Task: estimate the PET-MAD-S 1.6 (machine-learned potential) result for ordered Ta0.5Nb0.5C (P4/mmm, tetragonal).
Answer: min. optical phonon freq. at Γ (imag. as negative) 28.85 cm-1

Q: What does PET-OMat-S (machine-learned potential) give for TaPtAl2 (I4/mmm, tetragonal)?
A: The min. optical phonon freq. at Γ (imag. as negative) is 56.27 cm-1.

Task: estimate the MACE-MPA-0+D3(BJ) (machine-learned potential) result for YSc2N3 (C2/m, monoclinic) (+1.5% (001) biaxial strain).
Answer: min. optical phonon freq. at Γ (imag. as negative) 165.5 cm-1

Task: estimate the r2SCAN+rVV10 result for ordered Al0.5Ga0.5N (P3m1, trigonal) (-1% (11-20) biaxial strain).
Answer: min. optical phonon freq. at Γ (imag. as negative) 189.1 cm-1

Q: What does DFT-LDA give for TiVSi2 (Pmmm, orthorhombic)?
A: The min. optical phonon freq. at Γ (imag. as negative) is 86.56 cm-1.

Task: estimate the MACE-MPA-0 (machine-learned potential) result for Mg3SbBi (P3m1, trigonal).
Answer: min. optical phonon freq. at Γ (imag. as negative) 55.27 cm-1

Task: estimate the PET-OMAD-S (machine-learned potential) result for TiTaNbN3 (P3m1, trigonal).
Answer: min. optical phonon freq. at Γ (imag. as negative) 113.9 cm-1

Task: estimate the DFT (PBEsol) result for Ag2Ga2TeSe3 (Fmm2, orthorhombic).
Answer: min. optical phonon freq. at Γ (imag. as negative) 32.82 cm-1

Q: What does DFT (PBEsol) give for Mg5ZnS6 (C2/m, monoclinic)?
A: The min. optical phonon freq. at Γ (imag. as negative) is 81.71 cm-1, the relative permittivity εr (electronic contribution, averaged over directions) is 6.053 and the mean long-wavelength refractive index is 2.460.

Task: estimate the rev-vdW-DF2 result for ordered Cd0.75Zn0.25Te (P3m1, trigonal).
Answer: min. optical phonon freq. at Γ (imag. as negative) 27.17 cm-1

Q: What does PET-OMat-S+D3(BJ) (machine-learned potential) give for ZrGeTe (P4/nmm, tetragonal) (+2.4% uniaxial deformation along [001], cell otherwise fixed)?
A: The min. optical phonon freq. at Γ (imag. as negative) is 95.54 cm-1.

Experiment gives unstrained SiO2 (amorphous) an electronic permittivity of 2.13 and a refractive index of 1.458 (fibre core).
Task: estimate the DFT (PBEsol) result for SiO2 (Ama2) (+1% biaxial strain in the (100) plane).
Answer: min. optical phonon freq. at Γ (imag. as negative) 40.26 cm-1, relative permittivity εr (electronic contribution, averaged over directions) 2.184 and mean long-wavelength refractive index 1.478